harmonic transition-state theory on RPBE//rev-vdW-DF2 run on surface reaction CO2_ads → CO_ads + O_ads on Ru(10-15) with 8.9 × 10¹⁴ cm⁻² of preadsorbed O, periodic surface cell of 1.35 square nanometres (remark: the layer rearranges into a higher form than its reference, and a lower one may exist; the barrier may be too high, as the path starts above the reactants' lowest state; the search may have missed a lower arrangement of the layer) finished: log10 of the backward rate constant in s⁻¹ (300 °C, per site at unit coverages) = 7.1
harmonic transition-state theory on rev-vdW-DF2 run on fragmentation of surface-bound Al(iPr-amd)I2 into AlI2 and iPr-amd adsorbates on the (110) face of CoAl (Al/Co-terminated), iPr-amd: N,N'-diisopropylacetamidinate (remark: this method missed its lab check on barriers; a bond is so stretched that an adsorbate may be little more than its pieces; only an estimate, as no saddle converged; further bonds break past the saddle) finished: log10 of the backward rate constant in s⁻¹ (300 °C, per site at unit coverages) = -9.7
harmonic transition-state theory on RPBE//rev-vdW-DF2 run on N(CH3)2* → CH3NCH2* + H* on the Sc/Si-terminated ScSi(010) surface (lattice constants c < a < b) (remark: the program warned about an electronic state) finished: log10 of the backward rate constant in s⁻¹ (300 °C, per site at unit coverages) = 5.2
harmonic transition-state theory on RPBE//rev-vdW-DF2 run on the reaction NiCl* → Ni* + Cl* on Al/Ni-terminated NiAl(110) precovered with 6.4 CH per nm², 0.94 nm² cell (remark: the layer rearranges into a lower form than its reference; the surface itself rearranges; the layer has a lower arrangement that the search missed; counts from the reactant's rearranged layer) finished: log10 of the backward rate constant in s⁻¹ (300 °C, per site at unit coverages) = 7.1
harmonic transition-state theory on optB88-vdW//rev-vdW-DF2 run on *WBr5 + *SiI3 → *WBr4 + *SiBrI3 on Si-terminated tetragonal-phase WSi2(112) (remark: the same calculation in rev-vdW-DF2 missed its lab check on barriers; the surface itself rearranges; an adsorbate has partly split; only an estimate, as no saddle converged) finished: log10 of the backward rate constant in s⁻¹ (300 °C, per site at unit coverages) = 1.6
harmonic transition-state theory on r²SCAN+rVV10//rev-vdW-DF2 run on surface reaction Ta(CH3)3(NH2)Cl2(ads) + H(ads) → Ta(CH3)2(NH2)Cl2(ads) + CH4(ads) on N-terminated ε-TaN(10-11) (remark: the same calculation in rev-vdW-DF2 missed its lab check on barriers; the barrier may be far too high, as the path may not begin at the reactant's lowest pose; the path may not begin at the reactant's pose) finished: log10 of the backward rate constant in s⁻¹ (300 °C, per site at unit coverages) = -16.3
harmonic transition-state theory on RPBE//rev-vdW-DF2 run on SiCl3N(CH3)2* → SiCl2N(CH3)2* + Cl* step on ruthenium/silicon-terminated CsCl-type RuSi(110) finished: log10 of the backward rate constant in s⁻¹ (300 °C, per site at unit coverages) = -1.0, log10 of the reaction probability per collision from the gas (300 °C) = -20.6
harmonic transition-state theory on RPBE//rev-vdW-DF2 run on reaction Ti(N(CH3)2)2* + H* → Ti(N(CH3)2)* + HN(CH3)2* on Al-terminated γ-TiAl(110) (remark: the saddle is only one stage's, and another may be higher; DFT didn't follow the whole path) finished: log10 of the backward rate constant in s⁻¹ (300 °C, per site at unit coverages) = 8.9
harmonic transition-state theory on rev-vdW-DF2 run on splitting of MoO(OH)Cl2* into MoOCl2* and OH* on the Mo5Si3(110) surface with silicon as the outermost layer (remark: this method missed its lab check on barriers; the barrier may be far too high, as the path may not begin at the reactant's lowest pose; no saddle, as the path falls straight to the products) finished: log10 of the backward rate constant in s⁻¹ (300 °C, per site at unit coverages) = 7.6
harmonic transition-state theory on RPBE//rev-vdW-DF2 run on SiBrCl3* → SiBrCl2* + Cl* on C49 TiSi2(021) (Si-terminated, a < c < b setting) finished: log10 of the backward rate constant in s⁻¹ (300 °C, per site at unit coverages) = -1.5, log10 of the reaction probability per collision from the gas (300 °C) = -14.9
harmonic transition-state theory on rev-vdW-DF2 run on reaction AlH2* + CuCl* → AlH2Cl* + Cu* on the Al-terminated θ-CuAl2(001) surface (remark: this method missed its lab check on barriers; the surface itself rearranges; the saddle is only one stage's, and another may be higher; DFT didn't follow the whole path) finished: log10 of the backward rate constant in s⁻¹ (300 °C, per site at unit coverages) = 9.9
harmonic transition-state theory on optB88-vdW//rev-vdW-DF2 run on the reaction Mo((CH3)3CN)(NH)* → Mo((CH3)3CNH)N* on Mo/N-terminated β-Mo2N(001) (remark: the same calculation in rev-vdW-DF2 missed its lab check on barriers) finished: log10 of the backward rate constant in s⁻¹ (300 °C) = -4.3